* bare (100) face of TiN, TiI4 adsorbed on a full inhibitor layer of butanethiol (bound by BuSH → C4H9S* + ½ H2; 5.6 per nm²), less one molecule per cell,, supercell area of 1.78 nm²: r2SCAN+rVV10 (remark: the reference layer relaxed to a lower form) d(I_mol···H_inh), shortest 3.13 Å, Bader charge of the adsorbate -0.17 e